HSE06 gives the (001) surface of Ti5Ru6Al in Immm (12.9 Å film) (remark: doubtful: it includes the strain energy of another functional's geometry) a surface formation energy of 3.2 J m⁻².

HISS gives BaAg2Te2 in Pnma a calculated smallest direct gap of 1.856 eV.

PET-OMAD-S (machine-learned potential) gives Hf3RuCu2 in P4/mmm a K0 of 142 GPa.

HSE06 predicts that Mo4N3 in Imm2 has a ΔHf of -0.4 eV per atom.

rVV10 gives a sheet of W2SnS5Te in Cm (1 layer) (remark: doubtful) an E_vac − E_CBM of 5.7 eV.

vdW-DF3-opt2 predicts that monoclinic Sr2Pt2In(100) surface in No. 15 (19.9 Å film) has an electronic density of states near the Fermi level (within about 0.2 eV) of 0.475 states/eV per atom.

r2SCAN+rVV10 predicts that orthorhombic LaCo2AsN(100) surface in No. 63 (3.7 Å film) has a magnetic moment per atom of 0.4 μ_B/atom.

HSE06 predicts that Te substituting for Se in Cd3S2Se in Fdd2 (1 in 4) (remark: doubtful: it includes the strain energy of another functional's geometry) has a substitutional energy of 0.5 eV.

rev-vdW-DF2 predicts that orthorhombic Ba2SnPbRh2Ge4 in No. 38 (remark: doubtful: it includes the strain energy of another functional's geometry) has an energy of mixing ΔE_mix (reference states: BaSnRhGe2 and BaPbRhGe2, both in space group I4mm) of -0.359 meV per atom.

PBEsol predicts that Al substituting for Pt in Rh2Pt in P-3m1 (1 in 9) has a substitutional energy of -2.4 eV.

PBEsol gives W_Al in full-Heusler Co2FeAl (1 in 8) a substitutional energy of 2.0 eV.

r2SCAN gives Sn substituting for In (site 1 of 4) in Mg2In9Ga in P4/mmm (11.1% Sn) a cell parameter a of 4.575 angstrom, a lattice constant c of 13.98 angstrom, an average bond length at the dopant site (12 nearest neighbors) of 3.270 angstrom and a lattice volume change on a per-atom basis of 0.629 %.

PBEsol gives hexagonal TaNiSi in No. 189 an electronic density of states near the Fermi level (within about 0.4 eV) of 0.677 states/eV per atom.

LDA gives orthorhombic PbInGaO4 in No. 74 (remark: doubtful: it includes the strain energy of another functional's geometry) an energy of mixing ΔE_mix (reference states: PbIn2O4 and PbGa2O4, both in space group Fd-3m) of -20.00 meV per atom.

PBEsol gives rhombohedral La2Se3(0001) surface in No. 167 (6.5 Å film) a valence band maximum below the vacuum level of 4.4 eV.

MACE-MPA-0 (machine-learned potential) gives TaCrGe in P-62m a V/N of 15 Å^3/atom.